{"compound": "Rh_4 on OH-covered monoclinic HfO2(-111) (terminal OH: 2.3 nm⁻², bridging OH: 2.3 nm⁻²)", "system": "lowest form found, unreacted with the surface", "method": "HSE06+D3(BJ)//r²SCAN+rVV10", "remark": "the same calculation in r2SCAN+rVV10 missed its lab check; rests on an intact structure that is metastable against reacting with the surface; the flat form isn't level", "Eb/n relative to isolated gas-phase atoms (positive = bound) [eV]": 2.96, "energy to split into supported clusters of 2 and 2 atoms [eV]": 1.36}
{"compound": "Sn_4 on Ru(0001) with every fcc hollow filled by H", "system": "lowest form found, unreacted with the surface", "method": "DFT-PBEsol", "remark": "the same calculation in r2SCAN+rVV10 missed its lab check; the program warned about an electronic state", "Eb/n relative to isolated gas-phase atoms (positive = bound) [eV]": 3.87}
{"compound": "a 2-atom Nb cluster on bare α-Al2O3(0001)", "system": "lowest form found, unreacted with the surface", "method": "rev-vdW-DF2", "remark": "the same calculation in r2SCAN+rVV10 missed its lab check; the program warned about an electronic state", "Eb/n relative to isolated gas-phase atoms (positive = bound) [eV]": 4.33}
{"compound": "Nb_2 on unpassivated Si(100) p(2×2) (buckled-dimer reconstruction)", "system": "lowest form found, unreacted with the surface", "method": "rev-vdW-DF2", "remark": "the same calculation in r2SCAN+rVV10 missed its lab check; may include a change of the surface itself; rests on an intact structure that is metastable against reacting with the surface; the program warned about an electronic state", "Eb/n relative to isolated gas-phase atoms (positive = bound) [eV]": 6.08}